With rev-vdW-DF2, we obtain for the reaction Mo(N(CH3)2)4* → Mo(N(CH3)2)3* + N(CH3)2* on Mo(321) precovered with 13.2 O per nm² (1.67 nm² cell) (remark: the layer has a lower arrangement that the search missed) a molybdenum-nitrogen distance in the activated complex (bond being broken) of 2.56 Å, a ν‡ (magnitude of the imaginary frequency, fixed slab) of 131 cm^-1, a net adsorbate charge at the transition state from Bader analysis of 0.32 e and a zero-point vibrational energy correction to the forward reaction barrier of -0.03 eV.